Calculated properties

Formula & Space group & System & Functional & Lowest optical-branch frequency at the BZ center (negative for an imaginary mode) [cm⁻¹] \\
\hline
montroydite (HgO) & Pnma & +2.25% shear strain between [100] and [001] & PET-OMAD-S+D3(BJ) (machine-learned potential) & 38.81 \\
CdI2-type hafnium(IV) selenide & - & -0.8% [1-100] uniaxial strain & DFT-LDA & 103.1 \\